Calculated properties

With PET-OMat-S (machine-learned potential), we obtain for TiRu₂NiAl₂ [Cmmm] a lowest optical-branch frequency at the BZ center (negative for an imaginary mode) of 156.8 cm-1.
With DFT-HSE06, we obtain for KNaAg₂C₄N₄ [P2/m] (at 4 GPa) a lowest optical-branch frequency at the BZ center (negative for an imaginary mode) of 32.59 cm-1.